Simulation summary

We ran r2SCAN on the tetragonal MnPt$_2$(103) surface (I4/mmm, tetragonal) and found that its work function is 5.07 eV.
When the tetragonal Mo$_2$NiB$_2$(201) surface (P4/mbm, tetragonal) (NM calculation) is calculated with r2SCAN, the work function is 4.85 eV.
When the orthorhombic FeNi$_2$Pt$_2$(110) surface (Cmmm, orthorhombic) is calculated with r2SCAN, the work function is 4.70 eV.
We ran r2SCAN on the (20-21) surface of breithauptite (NiSb) (P63/mmc) (no spin) and found that its work function is 4.65 eV.
We ran r2SCAN on the (101) surface of VRh2 (Immm) and found that its work function is 4.78 eV.
When the (0001) surface of MnWN2 (P63/mmc) is calculated with r2SCAN, the work function is 3.32 eV.
When the orthorhombic MnGa(001) surface (Pmma, orthorhombic) is calculated with r2SCAN, the work function is 4.78 eV.
We ran PBEsol on the orthorhombic YFe(001) surface (Pnma, orthorhombic) (NM calculation) and found that its work function is 3.49 eV.
When the monoclinic FeSi(201) surface (C2/m, monoclinic) is calculated with r2SCAN, the work function is 4.24 eV.
When the cubic Hg$_2$SiSF$_6$(100) surface (Fd$\bar{3}$m, cubic) is calculated with r2SCAN, the work function is 7.43 eV.
When the hexagonal Sc$_2$VFe$_3$(10$\bar{1}$0) surface (P6$_3$/mmc, hexagonal) is calculated with r2SCAN, the work function is 3.44 eV.
When the tetragonal LiCr$_4$Se$_5$(100) surface (I4/m, tetragonal) is calculated with r2SCAN+rVV10, the work function is 4.45 eV.
When the orthorhombic FeB(111) surface (Cmcm, orthorhombic) is calculated with r2SCAN, the work function is 5.03 eV. As measured, FeB (Pnma) has a work function of 3.6 eV.
When the tetragonal MnGaAs$_2$(110) surface (I$\bar{4}$2d, tetragonal) is calculated with r2SCAN, the work function is 5.09 eV.
We ran r2SCAN on the (411) surface of Ca4MgPtSi2 (I4/mcm) and found that its work function is 2.96 eV.
When the orthorhombic FeCoP(112) surface (Pnma, orthorhombic) is calculated with r2SCAN, the work function is 4.61 eV.
We ran r2SCAN on the cubic ScPdBe$_2$(331) surface (Fm$\bar{3}$m, cubic) and found that its work function is 3.03 eV.
When the orthorhombic UTi(100) surface (Pmma, orthorhombic) is calculated with PBEsol, the work function is 4.04 eV.
We ran r2SCAN on the orthorhombic TaNiB(111) surface (Cmcm, orthorhombic) (NM calculation) and found that its work function is 4.63 eV.
When the (103) surface of FeTh2N4 (I4/mmm) is calculated with PBEsol, the work function is 4.35 eV.
We ran PBEsol on the tetragonal KCo$_2$N$_2$(001) surface (I4/mcm, tetragonal) (NM calculation) and found that its work function is 1.62 eV.
When the orthorhombic ZrMoN$_2$(103) surface (Pnma, orthorhombic) is calculated with r2SCAN, the work function is 3.80 eV.
When the orthorhombic MnAl$_2$(010) surface (Immm, orthorhombic) is calculated with r2SCAN, the work function is 3.85 eV.
We ran PBEsol on the orthorhombic Li$_2$Pd$_2$H(100) surface (Cmce, orthorhombic) and found that its work function is 3.12 eV.
We ran r2SCAN on the hexagonal FeRu$_2$B(10$\bar{1}$2) surface (P6$_3$/mmc, hexagonal) and found that its work function is 4.77 eV.
When the (001) surface of V9InSn2 (Cmcm) is calculated with PBEsol, the work function is 4.61 eV.
We ran r2SCAN on the tetragonal TiCrMnC(001) surface (P4/nmm, tetragonal) and found that its work function is 3.80 eV.
We ran PBEsol on the monoclinic Fe$_7$Co$_3$Al$_{10}$(30$\bar{2}$) surface (P2/m, monoclinic) and found that its work function is 4.69 eV.
When the tetragonal NbV$_2$Mn$_6$(110) surface (I4/mmm, tetragonal) is calculated with r2SCAN, the work function is 4.44 eV.
We ran r2SCAN on the orthorhombic Sc$_3$RhC$_4$(112) surface (Immm, orthorhombic) and found that its work function is 3.53 eV.
We ran r2SCAN on the orthorhombic WO$_2$(001) surface (Pnma, orthorhombic) and found that its work function is 6.06 eV. Experiment gives WO2 (P21/c) a work function of 4.95 eV.
When the orthorhombic Zn$_2$SnSb$_2$(110) surface (Cmcm, orthorhombic) is calculated with r2SCAN+rVV10, the work function is 4.25 eV.